Simulation summary

When CoFeCrS4 (P4122, #91) is calculated with r2SCAN, the enthalpy of formation is -0.7 eV atom⁻¹.

When MnB2O4 (I-4) is calculated with r2SCAN, the enthalpy of formation is -2.4 eV atom⁻¹.

We ran r²SCAN+U on CoFe4GeO8 (Imm2, #44) and found that its enthalpy of formation is -1.6 eV atom⁻¹.

When CsAgCl2 (R-3m, #166) is calculated with r2SCAN, the enthalpy of formation is -1.4 eV atom⁻¹.

When LaCu3Mn4O12 (P-1, #2) is calculated with r2SCAN, the enthalpy of formation is -1.9 eV atom⁻¹.

We ran r2SCAN on TiNbIn2 (P4/mmm, #123) and found that its enthalpy of formation is -0.2 eV atom⁻¹.

We ran r2SCAN on AgCdVO4 (Cmcm, #63) and found that its enthalpy of formation is -1.8 eV atom⁻¹.

When HfHg3 (Pm-3m) is calculated with r2SCAN, the enthalpy of formation is 0.0 eV atom⁻¹.

We ran r2SCAN on Mn2SiO6 (P42/mnm, #136) and found that its enthalpy of formation is -2.3 eV atom⁻¹.

We ran PBE on C16 copper dialuminide and found that its enthalpy of formation is -0.2 eV atom⁻¹. In experiments on it, the formation enthalpy is -9.75 kcal/mol, or -0.141 eV/atom (298 K).

We ran PBE on BaP2N4 (P6322, #182) and found that its enthalpy of formation is -0.8 eV atom⁻¹.

We ran r2SCAN on AgMgAlF6 (Pmma) and found that its enthalpy of formation is -3.2 eV atom⁻¹.

We ran r2SCAN on Ba2SrWO6 (C2/m, #12) and found that its enthalpy of formation is -3.0 eV atom⁻¹.

When VTeCl6 (P-31m, #162) is calculated with r²SCAN+U, the enthalpy of formation is -1.0 eV atom⁻¹.

When Cs4Mn3Br12 (Cmmm, #65) is calculated with r²SCAN+U, the enthalpy of formation is -1.5 eV atom⁻¹.

We ran r²SCAN+rVV10 on K2Tl8Se5 (C2, #5) and found that its enthalpy of formation is -0.6 eV atom⁻¹.

When rhombohedral double perovskite Sr2CrOsO6 is calculated with HSE06, the enthalpy of formation is -2.3 eV atom⁻¹.

When Cs3CuO3 (P-62m) is calculated with PBE, the enthalpy of formation is -1.0 eV atom⁻¹.

When Sr2ZrGeO6 (P4/mbm, #127) is calculated with r2SCAN, the enthalpy of formation is -3.0 eV atom⁻¹.

We ran r2SCAN on Li7CuF9 (P1, #1) and found that its enthalpy of formation is -2.9 eV atom⁻¹.

When dilithium tungstate-IV (C2/c, #15) is calculated with HSE06, the enthalpy of formation is -2.2 eV atom⁻¹. Measurements on Li2WO4 (hexagonal, R-3) find a formation enthalpy of -1603.7 kJ/mol (298 K).

We ran r2SCAN on GdNi3Be2 (P6/mmm) and found that its enthalpy of formation is -0.4 eV atom⁻¹.

We ran r2SCAN on YScSi3 (Pmmn, #59) and found that its enthalpy of formation is -0.7 eV atom⁻¹.

When Ba3Al2Si2 (Immm, #71) is calculated with r2SCAN, the enthalpy of formation is -0.5 eV atom⁻¹.

When KTlPb2S3 (Pm, #6) is calculated with r2SCAN, the enthalpy of formation is -0.7 eV atom⁻¹.

When Hg2Ge2B4O11 (P1, #1) is calculated with PBE, the enthalpy of formation is -1.8 eV atom⁻¹.

When Heusler Rh2CuSn (Fm-3m, #225) is calculated with r2SCAN, the enthalpy of formation is -0.4 eV atom⁻¹.

When LiCoSO3F3 (P-1) is calculated with r²SCAN+U, the enthalpy of formation is -2.1 eV atom⁻¹.

We ran r2SCAN on BaCu5CdP2 (P4/mmm, #123) and found that its enthalpy of formation is -0.4 eV atom⁻¹.

We ran r2SCAN on Ba3CdIn2O5S2 (I-4m2, #119) and found that its enthalpy of formation is -2.1 eV atom⁻¹.

We ran vdW-DF3-opt2 on PdSeS (P21/c, #14) and found that its enthalpy of formation is -0.3 eV atom⁻¹.

When KAg3ZrTe4 (P-43m) is calculated with r²SCAN+rVV10, the enthalpy of formation is -0.6 eV atom⁻¹.